First-principles data

Formula, System, Functional, Remark, Result
amorphous SiO2 on an amorphous InGaZnO4 substrate (structural model 2), added W atom (bonded to 6 O at 1.74 to 2.60 Å; 6.7 Å into the amorphous InGaZnO4 from the interface) at W on Ga's site with added H (charge +4; 5.9 Å into the amorphous InGaZnO4 from the interface) in a stack, HSE06 ΔSCF, atoms' shifts narrowly missed their lab check; one small model of the interface; includes a wider rearrangement of the stack, W 4f7/2 BE vs. amorphous InGaZnO4 VBM (calibrated to one measured line) 33.51 eV
otherwise H-passivated Si(001)-2×1 surface, "reaction Si3H8(g) → SiH(SiH3)2* + H* (dissociative adsorption) at neighbouring atoms of two dimers in one row (bare Si and bare Si), 2.36 nm² cell", r2SCAN+rVV10, the saddle may be that of another motion, TS distance between the two Si atoms that become bonded 3.37 angstrom; d(H–Si) at the TS (bond formed) 1.74 angstrom; d(Si–H) at the TS (bond cleaved) 1.64 angstrom; lower bound on the imaginary frequency of the transition state 37 cm^-1